Q: What does PBEsol give for ordered Mg0.25Zn0.75S0.25Te0.75 [Amm2] (-2% [100] uniaxial strain)?
A: The calculated VBM–CBM gap is 0.3 eV.

Measurements on unstrained Ca2SnO4 (Pbam) find a band gap of 5.05 eV.
Task: estimate the HSE06 result for Ca2SnO4 (dicalcium stannate) [Pbam] (+1.5% (001) biaxial strain).
Answer: calculated VBM–CBM gap 4.5 eV